{"formula": "Ti4CP3", "sg": "P-3m1, No. 164", "case": "spin-orbit: if heavy", "xc": "DFT-r2SCAN", "ωln [meV]": 32.8, "r2SCAN λ⟨ω²⟩ with spin-orbit correction where applied [meV²]": 412}
{"formula": "NiBe3", "sg": "Fm-3m", "case": "spin-orbit: if heavy", "xc": "DFT-r2SCAN", "ωln [meV]": 25.4, "r2SCAN London penetration depth λL in the clean limit, including any SOC correction [nm]": 28, "clean-limit coherence length (r2SCAN, with any SOC correction) [nm]": 454, "spread of the SC gap Δ(k) over the FS (r2SCAN, incl. any SOC correction) [%]": 37, "r2SCAN λ⟨ω²⟩ with spin-orbit correction where applied [meV²]": 781}
{"formula": "Ti5CN4", "sg": "I4/m, No. 87", "case": "spin-orbit: if heavy", "xc": "DFT-r2SCAN", "ωln [meV]": 37.6, "r2SCAN London penetration depth λL in the clean limit, including any SOC correction [nm]": 39, "clean-limit coherence length (r2SCAN, with any SOC correction) [nm]": 85, "spread of the SC gap Δ(k) over the FS (r2SCAN, incl. any SOC correction) [%]": 41, "r2SCAN λ⟨ω²⟩ with spin-orbit correction where applied [meV²]": 1249}
{"formula": "TiV3Ge2Si6", "sg": "C222, No. 21", "case": "spin-orbit: if heavy", "xc": "DFT-r2SCAN", "ωln [meV]": 28.2, "r2SCAN λ⟨ω²⟩ with spin-orbit correction where applied [meV²]": 283}
{"formula": "NaC6", "sg": "R-3m", "xc": "DFT-PBEsol", "ωln [meV]": 61.0, "London penetration depth λL in the clean limit [nm]": 49, "coherence length ξ of the defect-free superconductor [nm]": 23, "Fermi-surface variation of the superconducting energy gap Δ [%]": 73, "λ⟨ω²⟩ [meV²]": 7522}
{"formula": "CaYRh4", "sg": "F-43m, No. 216", "case": "spin-orbit: if heavy", "xc": "DFT-r2SCAN", "ωln [meV]": 15.2, "r2SCAN London penetration depth λL in the clean limit, including any SOC correction [nm]": 51, "clean-limit coherence length (r2SCAN, with any SOC correction) [nm]": 1026, "r2SCAN λ⟨ω²⟩ with spin-orbit correction where applied [meV²]": 116}
{"formula": "Co3BeSi4", "sg": "R-3m", "xc": "DFT-r2SCAN", "ωln [meV]": 27.0, "London magnetic penetration depth of the defect-free crystal from r2SCAN [nm]": 47, "r2SCAN superconducting coherence length in the clean limit [nm]": 1880, "λ⟨ω²⟩ (r2SCAN) [meV²]": 397}
{"formula": "MgAl", "sg": "Pmma, No. 51", "case": "spin-orbit: if heavy", "xc": "DFT-r2SCAN", "ωln [meV]": 21.1, "r2SCAN London penetration depth λL in the clean limit, including any SOC correction [nm]": 27, "clean-limit coherence length (r2SCAN, with any SOC correction) [nm]": 2299, "r2SCAN λ⟨ω²⟩ with spin-orbit correction where applied [meV²]": 252}
{"formula": "LiB12", "sg": "I-42m, No. 121", "case": "spin-orbit: if heavy", "xc": "DFT-r2SCAN", "ωln [meV]": 19.3, "r2SCAN London penetration depth λL in the clean limit, including any SOC correction [nm]": 127, "clean-limit coherence length (r2SCAN, with any SOC correction) [nm]": 2, "spread of the SC gap Δ(k) over the FS (r2SCAN, incl. any SOC correction) [%]": 20, "r2SCAN λ⟨ω²⟩ with spin-orbit correction where applied [meV²]": 5818}
{"formula": "TiAlB4", "sg": "P6/mmm, No. 191", "xc": "DFT-r2SCAN", "ωln [meV]": 48.3, "London magnetic penetration depth of the defect-free crystal from r2SCAN [nm]": 43, "r2SCAN superconducting coherence length in the clean limit [nm]": 1425, "λ⟨ω²⟩ (r2SCAN) [meV²]": 1260}
{"formula": "CoNi4Zn2Si8", "sg": "C2/m, No. 12", "case": "spin-orbit: if heavy", "xc": "DFT-r2SCAN", "ωln [meV]": 22.2, "r2SCAN London penetration depth λL in the clean limit, including any SOC correction [nm]": 44, "clean-limit coherence length (r2SCAN, with any SOC correction) [nm]": 1269, "r2SCAN λ⟨ω²⟩ with spin-orbit correction where applied [meV²]": 353}
{"formula": "Nb2ReRu", "sg": "Fm-3m, No. 225", "xc": "DFT-r2SCAN", "ωln [meV]": 15.7, "London magnetic penetration depth of the defect-free crystal from r2SCAN [nm]": 54, "r2SCAN superconducting coherence length in the clean limit [nm]": 21, "relative spread of the superconducting gap Δk across the Fermi surface in r2SCAN [%]": 40, "λ⟨ω²⟩ (r2SCAN) [meV²]": 329}